{"formula": "CrB-type TaB", "case": "sheared by +1.5% between the [100] and [010] axes", "xc": "HSE06", "DOS within ~0.2 eV of EF [states/eV per atom]": 0.187, "mean magnitude of the group velocity on the Fermi surface [10⁵ m/s]": 7.346, "E_strain [meV atom⁻¹]": 1.997, "shear stress [GPa]": 3.832}
{"formula": "L12 MnNi3", "sg": "Pm-3m", "case": "+2% uniaxial strain along [001], other dimensions held", "xc": "r2SCAN", "DOS within ~0.2 eV of EF [states/eV per atom]": 0.494, "mean magnitude of the group velocity on the Fermi surface [10⁵ m/s]": 4.638, "spin polarisation near the Fermi level [%]": -28.75, "largest single-site spin moment (m_max) [μB]": 3.651, "E_strain [meV atom⁻¹]": 3.721, "tension-positive uniaxial stress [GPa]": 5.180, "lab value": "unstrained MnNi3 (Pm-3m): ordered moment = 3.2 μB (for Mn, ordered alloy)"}
{"formula": "Ga₄PBi₃", "sg": "R3m", "xc": "EV93", "DOS within ~0.2 eV of EF [states/eV per atom]": 0.088}
{"formula": "CoTa₂", "sg": "I4/mcm", "xc": "PBEsol", "DOS within ~0.2 eV of EF [states/eV per atom]": 0.833}
{"formula": "Zn2ZrTi", "sg": "P4mm", "xc": "OFR2", "DOS within ~0.2 eV of EF [states/eV per atom]": 0.785, "mean magnitude of the group velocity on the Fermi surface [10⁵ m/s]": 2.952}
{"formula": "VZnGe", "sg": "P4/nmm", "xc": "PBEsol", "DOS within ~0.2 eV of EF [states/eV per atom]": 0.510, "Voigt–Reuss–Hill shear modulus [GPa]": 50.22, "Hill Young's modulus EH [GPa]": 133.2, "stiffness matrix element C11 [GPa]": 163.5, "stiffness matrix element C12 [GPa]": 127.0, "stiffness matrix element C13 [GPa]": 69.90}
{"formula": "SnSc₂Te₄", "sg": "Cmmm", "xc": "r²SCAN-L", "DOS within ~0.2 eV of EF [states/eV per atom]": 0.381}
{"formula": "Pb₂Ru", "sg": "I4/mcm", "case": "at 1.5 gigapascals", "xc": "OFR2", "DOS within ~0.2 eV of EF [states/eV per atom]": 0.838}
{"formula": "Pt₂MoSe₄Te₂", "sg": "C2/m", "xc": "rVV10", "DOS within ~0.2 eV of EF [states/eV per atom]": 0.372, "spin polarisation near the Fermi level [%]": 44.97, "Voigt–Reuss–Hill shear modulus [GPa]": 20.42, "Hill Young's modulus EH [GPa]": 53.67, "largest single-site spin moment (m_max) [μB]": 1.812, "VRH Poisson's ratio": 0.314}
{"formula": "AlPtTa", "sg": "Imma", "xc": "HSEsol", "DOS within ~0.2 eV of EF [states/eV per atom]": 0.420}
{"formula": "NbHf₂C₂", "sg": "R3̄m", "xc": "HSE06", "DOS within ~0.2 eV of EF [states/eV per atom]": 0.579}
{"formula": "NbZrN₂", "sg": "P4/mmm", "case": "sheared by +2.25% between the [110] and [001] axes", "xc": "r2SCAN", "DOS within ~0.2 eV of EF [states/eV per atom]": 0.443, "mean magnitude of the group velocity on the Fermi surface [10⁵ m/s]": 8.345, "E_strain [meV atom⁻¹]": 1.806, "shear stress [GPa]": 2.386}